Crystal	Symmetry	Case	Method	Remark	Result
LaP2	Cc	barium-on-lanthanum substitution (site 3 of 4), sublattice concentration 1/8	SevenNet-0+D3(BJ) (machine-learned potential)	-	ΔE_sub 1.5 eV
AlAg6	R-3	neutral silver antisite on the aluminum site, 28 atoms/cell	HISS	-	density of states N(E) averaged over approximately E_F ± 0.4 eV 0.228 states/eV per atom
Sn4NbTi	I4/mcm	neutral titanium monovacancy, 24 atoms/cell	r²SCAN	-	density of states N(E) averaged over approximately E_F ± 0.4 eV 0.471 states/eV per atom
Cd4S3Se	R3m	neutral Cd vacancy (site 1 of 8), 48-atom cell	r²SCAN	-	average outward breathing displacement of the defect's nearest neighbours -0.070 Å; largest displacement of a host atom 0.148 Å
AgRhLa2Mg4	Amm2	yttrium-on-lanthanum substitution (13-fold site), sublattice concentration 1/8	GGA-PBEsol	-	ΔE_sub 0.0 eV
AlTlF4	C2/c	neutral fluorine monovacancy (2-fold site), 24-site supercell, all Δμ = 0 relative to the elemental phases	r²SCAN	-	defect formation enthalpy ΔH_f 7.1 eV
SnIn3Zn4Ba2	P-4m2	aluminum-on-zinc substitution (site 2 of 3), sublattice concentration 1/16	WC	doubtful: it includes the strain energy of another functional's geometry	ΔE_sub -0.3 eV
Ga2Au3Pd3Sr2	C2/m	-	SCAN	doubtful: it includes the strain energy of another functional's geometry	energy of mixing ΔE_mix (reference states: SrAu3Ga and SrPd3Ga, both in space group P4/nmm) -31.01 meV atom⁻¹
MgHfO3	R-3	-	LDA	-	effective mass of electrons 1.95 m_0
Ta3Nb3Co7	R3m	-	r²SCAN	-	a 4.833 Å; c-axis lattice parameter 25.91 Å
TlYGeBr6	-	(11-20)-oriented film, film thickness ~14 Å, plane indexed on the ordered lattice	HISS	-	electron affinity χ 2.8 eV
Ag2Au2Ti7Zr	I4mm	-	GGA-PBEsol	-	density of states N(E) averaged over approximately E_F ± 0.4 eV 0.764 states/eV per atom; energy of mixing ΔE_mix (reference states: Zr4AuAg and Ti4AuAg, both in space group P4/mmm) 11.52 meV atom⁻¹
Ca2SnS4	Pbam	(100) surface, 10.6 Å film	r2SCAN+D3(BJ)	-	ionization energy 5.6 eV
Al4PtRh3	P4/mmm	-	r²SCAN	-	formation energy per atom -1.1 eV per atom
Ga3MnCa3Ge2	P-62m	-	GGA-PBEsol	-	V/N 20 Å3/atom
NiCo3Si8	P4/mmm	iron-on-cobalt substitution (site 1 of 2), sublattice concentration 1/12	HSE	-	ΔE_sub 1.4 eV